Computed values

When PbCdSSe in P3m1 is calculated with HSE06@PBE, the computed band-gap energy is 1.13 eV.
When Ba4GaTaO8 (barium gallium tantalum oxide) in C2/m (+3.6% uniaxial strain along [100], other dimensions held) is calculated with DFT-PBE, the ⟨dNN⟩ is 2.248 angstrom, the minimum first-shell distance around Ba is 2.772 angstrom and the first-shell Ba bond distance (max.) is 3.045 angstrom.
When ordered In0.5Al0.5As0.5Sb0.5 in Pmm2 is calculated with DFT-PBEsol (remark: doubtful: it includes the strain energy of another functional's geometry), the formation enthalpy is -0.17 eV/atom.
We ran mBJ on LiNO3 in R-3c (+2.25% uniaxial strain along [11-20]) and found that its computed band-gap energy is 5.03 eV.
We ran DFT (LDA) on GaSbSe2Te in R3m and found that its formation enthalpy is -0.22 eV/atom.
When PbO (lead oxide) in Fm-3m is calculated with DFT-PBEsol, the bulk modulus K is 99 GPa. Experiment gives PbO (massicot, Pbcm) a bulk modulus of 22.7 GPa (single crystal, isothermal, single-crystal XRD compression).
When hexagonal La2O3 in P-3m1 (-0.5% biaxial strain in the (0001) plane) is calculated with DFT-PBE, the E(ε) − E(0) is 0.642 meV atom⁻¹ and the mean biaxial stress (tension positive) is -1.133 GPa.
When triclinic V2NiO6 (+2% uniaxial strain along [001]) is calculated with PET-OMat-S (machine-learned potential), the E(ε) − E(0) is 1.853 meV atom⁻¹ and the uniaxial stress (+ tensile, − compressive) is 2.503 GPa.
We ran DFT-PBEsol on BaPbNiO3 (barium lead nickel oxide) in Imm2 (at 2.5 GPa) (remark: doubtful) and found that its electronic density of states near the Fermi level (within about 0.2 eV) is 0.422 states/eV per atom.
When a two-dimensional crystal of ordered W0.5Mo0.5SSe (+3.2% uniaxial strain along a shortest lattice vector) is calculated with DFT-PBE, the VBM depth below vacuum is 5.52 eV.
When the Li-Zn compound Li3Zn in Fm-3m is calculated with DFT (LDA), the electronic density of states near the Fermi level (within about 0.2 eV) is 0.433 states/eV per atom, the Fermi velocity averaged over the Fermi surface is 7.597 10⁵ m/s, the Hill-averaged shear modulus GH is 12.09 GPa, the VRH Young's modulus is 32.10 GPa, the c11 is 35.04 GPa and the c12 is 29.01 GPa.
We ran PBE+D3(BJ) on ordered GaTe0.5Se0.5 in P-6m2 (+1.2% biaxial strain in the (0001) plane) (remark: without LO-TO splitting) and found that its highest optical phonon frequency at Γ is 288 cm-1.
We ran r2SCAN+rVV10 on BAs in P63/mmc (+0.5% biaxial strain in the (0001) plane) and found that its E(ε) − E(0) is 1.265 meV atom⁻¹ and its mean biaxial stress (tension positive) is 2.234 GPa.
We ran LAK on the Ca-Mn-Fe-Bi compound CaMnFeBi2 in I-4m2 and found that its electronic density of states near the Fermi level (within about 0.2 eV) is 0.691 states/eV per atom, its electron spin polarization in an energy window around EF is -52.73 % and its largest single-site spin moment (m_max) is 3.688 μ_B.
We ran SevenNet-l3i5 (machine-learned potential) on Nb5Al2C3 in R-3m (remark: without LO-TO splitting) and found that its highest optical phonon frequency at Γ is 600 cm-1.
When ZrSeS in P-3m1 is calculated with r2SCAN+D3(BJ), the theoretical density is 4.659 g/cm3, the ⟨dNN⟩ is 2.646 angstrom, the a is 3.625 angstrom, the c-axis lattice parameter is 25.34 angstrom and the mean distance d_avg of the 6 nearest atoms from the Zr site is 2.646 angstrom.
We ran DFT-PBE on ordered NaTa0.5Nb0.5O3 in R3 (+3% biaxial strain in the (0001) plane) and found that its E(ε) − E(0) is 14.79 meV atom⁻¹ and its mean biaxial stress (tension positive) is 6.045 GPa.
When In2GaP2Sb in I4mm is calculated with SCAN, the computed band-gap energy is 0.00 eV.
We ran DFT-PBEsol on LuScAl2O6 in I-42m (remark: doubtful) and found that its mean distance d_avg of the 8 nearest atoms from the Lu site is 2.425 angstrom.
We ran GFN1-xTB (tight binding) on ordered Sn0.5Si2Ge1.5C in Cm (-1% uniaxial strain along [001]) and found that its average volume per atom is 17.6 Å3/atom.
We ran DFT (LDA) on BiSbSeTe2 in R3m and found that its formation enthalpy is -0.25 eV/atom.
We ran rev-vdW-DF2 on ordered MoSe0.25Te1.75 in Pm (-1.5% biaxial strain in the (001) plane) and found that its a is 5.977 angstrom, its lattice parameter b is 3.452 angstrom, its c-axis lattice parameter is 14.09 angstrom, its theoretical density is 7.743 g/cm3, its ⟨dNN⟩ is 2.675 angstrom and its minimum first-shell distance around Mo is 2.546 angstrom.
We ran DFT-PBEsol on ordered Mg2Cd0.5Zn0.5As2 in Pm (-1% biaxial strain in the (100) plane) and found that its effective mass of electrons is 0.21 m0.
When HfSiSe in P4/nmm is calculated with DFT-r2SCAN, the lowest zone-centre optic mode frequency (negative when imaginary) is 89.27 cm-1.